Simulation summary

InZn₂Ir₂NiZr₃ (Amm2, orthorhombic) by DFT (r2SCAN) -> plasma frequency 3.09 eV, rms Fermi velocity ⟨v_F²⟩^(1/2) 3.32 ×10⁵ m/s, figure of merit ρ_0λ 18.9 ×10⁻¹⁶ Ω m², plasma frequency along the direction where it is lowest 2.47 eV, largest principal value of ω_p 4.04 eV, ρ_0λ along the best axis 12.1 ×10⁻¹⁶ Ω m²
ScY₃Ba₃Te₈ (R3̄m, rhombohedral) by r2SCAN+rVV10 -> plasma frequency 2.69 eV, rms Fermi velocity ⟨v_F²⟩^(1/2) 5.57 ×10⁵ m/s, figure of merit ρ_0λ 38.2 ×10⁻¹⁶ Ω m², plasma frequency along the direction where it is lowest 2.55 eV, largest principal value of ω_p 2.76 eV, ρ_0λ along the best axis 37.3 ×10⁻¹⁶ Ω m²
CuZr₄Ge (P4/mcc, tetragonal) by DFT (r2SCAN) -> plasma frequency 2.96 eV, rms Fermi velocity ⟨v_F²⟩^(1/2) 2.39 ×10⁵ m/s, figure of merit ρ_0λ 15.4 ×10⁻¹⁶ Ω m², plasma frequency along the direction where it is lowest 2.50 eV, largest principal value of ω_p 3.71 eV, ρ_0λ along the best axis 10.7 ×10⁻¹⁶ Ω m²
Zn5Al4 (I4/mmm) by DFT (r2SCAN) -> plasma frequency 10.99 eV, rms Fermi velocity ⟨v_F²⟩^(1/2) 15.8 ×10⁵ m/s, figure of merit ρ_0λ 6.66 ×10⁻¹⁶ Ω m², plasma frequency along the direction where it is lowest 10.84 eV, largest principal value of ω_p 11.29 eV, ρ_0λ along the best axis 6.29 ×10⁻¹⁶ Ω m²
Al₆GaAg₅ (C2/m, monoclinic) by DFT (r2SCAN) -> plasma frequency 6.55 eV, rms Fermi velocity ⟨v_F²⟩^(1/2) 9.60 ×10⁵ m/s, figure of merit ρ_0λ 11.7 ×10⁻¹⁶ Ω m², plasma frequency along the direction where it is lowest 5.59 eV, largest principal value of ω_p 7.07 eV, ρ_0λ along the best axis 10.2 ×10⁻¹⁶ Ω m²
Sc2IrPd3Sn4 (P-4m2) by DFT (r2SCAN) -> plasma frequency 3.61 eV, rms Fermi velocity ⟨v_F²⟩^(1/2) 4.00 ×10⁵ m/s, figure of merit ρ_0λ 17.6 ×10⁻¹⁶ Ω m², plasma frequency along the direction where it is lowest 3.18 eV, largest principal value of ω_p 3.81 eV, ρ_0λ along the best axis 15.9 ×10⁻¹⁶ Ω m²
BaPdAs (P63/mmc) by r2SCAN+rVV10 -> plasma frequency 4.32 eV, rms Fermi velocity ⟨v_F²⟩^(1/2) 5.49 ×10⁵ m/s, figure of merit ρ_0λ 17.6 ×10⁻¹⁶ Ω m², plasma frequency along the direction where it is lowest 1.17 eV, largest principal value of ω_p 5.23 eV, ρ_0λ along the best axis 12.4 ×10⁻¹⁶ Ω m²
BiLa₃ (Pm3̄m, cubic) by r2SCAN+rVV10 -> plasma frequency 4.76 eV, rms Fermi velocity ⟨v_F²⟩^(1/2) 4.94 ×10⁵ m/s, figure of merit ρ_0λ 11.3 ×10⁻¹⁶ Ω m²
Pa₃LiK₄Se₈ (R3̄m, rhombohedral) by r2SCAN+rVV10 -> plasma frequency 0.81 eV, rms Fermi velocity ⟨v_F²⟩^(1/2) 1.32 ×10⁵ m/s, figure of merit ρ_0λ 105 ×10⁻¹⁶ Ω m², plasma frequency along the direction where it is lowest 0.34 eV, largest principal value of ω_p 0.97 eV, ρ_0λ along the best axis 74.1 ×10⁻¹⁶ Ω m²
Ag₅SbSe₅ (C2/m, monoclinic) by DFT (r2SCAN) -> plasma frequency 3.14 eV, rms Fermi velocity ⟨v_F²⟩^(1/2) 4.77 ×10⁵ m/s, figure of merit ρ_0λ 25.1 ×10⁻¹⁶ Ω m², plasma frequency along the direction where it is lowest 2.31 eV, largest principal value of ω_p 3.93 eV, ρ_0λ along the best axis 16.3 ×10⁻¹⁶ Ω m²
Pt₅ZrSb (P4/mmm, tetragonal) by DFT (r2SCAN) -> plasma frequency 2.99 eV, rms Fermi velocity ⟨v_F²⟩^(1/2) 3.74 ×10⁵ m/s, figure of merit ρ_0λ 22.6 ×10⁻¹⁶ Ω m², plasma frequency along the direction where it is lowest 2.74 eV, largest principal value of ω_p 3.11 eV, ρ_0λ along the best axis 21.2 ×10⁻¹⁶ Ω m²
Ti₆C₄Sb (Cmcm, orthorhombic) by DFT (r2SCAN) -> plasma frequency 2.62 eV, rms Fermi velocity ⟨v_F²⟩^(1/2) 3.45 ×10⁵ m/s, figure of merit ρ_0λ 25.8 ×10⁻¹⁶ Ω m², plasma frequency along the direction where it is lowest 1.97 eV, largest principal value of ω_p 3.30 eV, ρ_0λ along the best axis 16.0 ×10⁻¹⁶ Ω m²
Al₈Fe₄Np (I4/mmm, tetragonal) by DFT (r2SCAN) -> plasma frequency 2.43 eV, rms Fermi velocity ⟨v_F²⟩^(1/2) 2.75 ×10⁵ m/s, figure of merit ρ_0λ 24.4 ×10⁻¹⁶ Ω m², plasma frequency along the direction where it is lowest 2.39 eV, largest principal value of ω_p 2.45 eV, ρ_0λ along the best axis 23.9 ×10⁻¹⁶ Ω m²
Ca2Ag2Sn3 (Cmcm) by DFT (r2SCAN) -> plasma frequency 3.59 eV, rms Fermi velocity ⟨v_F²⟩^(1/2) 5.96 ×10⁵ m/s, figure of merit ρ_0λ 24.6 ×10⁻¹⁶ Ω m², plasma frequency along the direction where it is lowest 2.69 eV, largest principal value of ω_p 4.54 eV, ρ_0λ along the best axis 15.6 ×10⁻¹⁶ Ω m²
SnPd₂BaSb (P2₁/m, monoclinic) by DFT (r2SCAN) -> plasma frequency 4.52 eV, rms Fermi velocity ⟨v_F²⟩^(1/2) 6.26 ×10⁵ m/s, figure of merit ρ_0λ 15.7 ×10⁻¹⁶ Ω m², plasma frequency along the direction where it is lowest 3.27 eV, largest principal value of ω_p 5.04 eV, ρ_0λ along the best axis 12.7 ×10⁻¹⁶ Ω m²
C₂₀H₂₀AsF₆O₄S₁₂ (P1̄, triclinic) by r2SCAN+rVV10 -> plasma frequency 0.60 eV, rms Fermi velocity ⟨v_F²⟩^(1/2) 1.51 ×10⁵ m/s, figure of merit ρ_0λ 223 ×10⁻¹⁶ Ω m², plasma frequency along the direction where it is lowest 0.02 eV, largest principal value of ω_p 0.99 eV, ρ_0λ along the best axis 83.0 ×10⁻¹⁶ Ω m²